r²SCAN run on SrMnAsF (No. 129) finished: net magnetic moment μ = 0.0 μ_B/atom
r²SCAN run on NaAlSe2 (No. 140) finished: modulus of rigidity (G) = 12 GPa, modulus of elasticity = 32 GPa
r²SCAN run on MoBe3 (No. 166), (01-12) surface plane finished: γ_surf = 3.2 J/m^2
r²SCAN+rVV10 run on zinc-blende GaSb finished: BTE-calculated LTC along the a axis at room temperature using r2SCAN = 37.70 W/m-K, κph(300 K) parallel to b from the Peierls–Boltzmann equation at the r²SCAN level = 37.70 W/m-K, phonon thermal conductivity along the c axis at room temperature from r2SCAN Boltzmann transport calculations = 37.70 W/m-K, r2SCAN BTE mean free path Λ50 at 50% thermal conductivity accumulation at room temperature = 480.3 nm, mean κ_lat at room temperature with no phonon–isotope scattering (r2SCAN phonon BTE) = 38.66 W/m-K, 4ph scattering rate Γ_4ph normalised by the total rate for heat-carrying modes at room temperature (BTE with r2SCAN force constants) = 22.0 % [expt.: thermal conductivity = 35 W/(m K) (cubic, 298 K), thermal conductivity = 0.33 W/(cm K) (cubic, 300 K)]
r²SCAN run on Li5TaO5 (No. 12) finished: bulk modulus K = 110 GPa
the Boltzmann equation for a metal (on r²SCAN's electron-phonon coupling, with PBEsol's spin-orbit correction) run on Y4ThN4 (No. 87) finished: r2SCAN electron mean free path at room temperature, including any spin-orbit correction = 5.4 nm, intrinsic (phonon-limited) resistivity ρe-ph at room temperature (r²SCAN plus SOC correction, if any) = 40.91 μΩ-cm, electrical resistivity of a square nanowire 8 nm wide at room temperature (r2SCAN, with any SOC correction) = 58.1 μΩ-cm, electron Drude lifetime τD at room temperature from r2SCAN, with spin–orbit correction if any = 9.9 fs, r2SCAN electrical resistivity anisotropy ratio (max/min, including any SOC correction) = 1.10, ρph(300 K) along the best-conducting direction (r2SCAN, SOC-corrected where applicable) = 39.73 μΩ-cm
Ziman's formula (on r²SCAN's electron-phonon coupling, with PBEsol's spin-orbit correction) run on HfCu2 (No. 139), spin-orbit: if heavy finished: phonon-limited TCR at room temperature (r2SCAN, including any SOC correction) = 0.350 % per K
r²SCAN+rVV10 run on AgTaS2 (No. 194) finished: E_f = -0.9 eV atom⁻¹